Calculations on SnInCu in P4_2/mmc, no. 131 with GGA-PBEsol yield a lowest zone-centre optic mode frequency (negative when imaginary) of 65.16 cm⁻¹.
With DFT-LDA, we obtain for Na2H6N4C4O5F in Cm, no. 8 (closely spaced impurity pair) (remark: doubtful: it includes the strain energy of another functional's geometry) a pair interaction energy (negative = attractive) of -1.496 eV.
Calculations on Au4SrBa in Immm, no. 71 with r²SCAN+SOC yield a DOS near EF (about ±0.2 eV) of 0.317 states/eV per atom.
Calculations on Sn-site Si (Si(Sn)) in Sn2Pd9Pt in P4/mmm, no. 123 (sublattice concentration 1/8) with HSE yield a DOS near EF (about ±0.4 eV) of 0.504 states/eV per atom.
With r²SCAN, we obtain for Ge-site Au (Au(Ge)) in beta-molybdenum digermanide in I4/mmm, no. 139 (sublattice concentration 1/18) a lattice parameter a of 3.320 angstrom, a lattice parameter c of 8.288 angstrom, a mean distance between the dopant and its 10 nearest neighbours of 2.755 angstrom and a relative change in volume per atom of 1.258 %.
With GGA-PBEsol, we obtain for Mn-site Ni (Ni(Mn)) in Pt3MnY2Si4 in P-4m2, no. 115 (sublattice concentration 1/4) a DOS near EF (about ±0.4 eV) of 0.459 states/eV per atom, a spin polarization near the Fermi level of -2.17 %, a total spin magnetic moment of the cell of 3.369 μB and a maximum site-projected spin moment of 2.901 μB.
Calculations on AlGaBAs3 in Pm, no. 6 with GGA-PBEsol yield a hole effective mass (harmonic mean over directions) of 0.172 m₀.
With DFT-LDA, we obtain for Ti3Ni13 in P-6m2 a DOS near EF (about ±0.4 eV) of 1.148 states/eV per atom, a spin polarization near the Fermi level of -9.13 % and a maximum site-projected spin moment of 0.269 μB.
With GGA-PBEsol, we obtain for La substituting for Y (10-fold site) in Y2NiGe6 in Pm (1 in 8) a substitution energy E_sub of 0.20 eV.
Calculations on L21 CuNi2Sb with GGA-PBEsol yield a DOS near EF (about ±0.4 eV) of 0.518 states/eV per atom.
Calculations on Ca substituting for Ta in Ta4N5 in I4/m (6.25% Ca) with r²SCAN+SOC yield a DOS near EF (about ±0.4 eV) of 0.191 states/eV per atom.
Calculations on neutral Si on the Mn site (Si(Mn)) in MnY2Si2 in C2/m, no. 12 (30-atom cell, chemical potentials of the pure elements) with GGA-PBEsol yield a defect formation energy of 0.31 eV.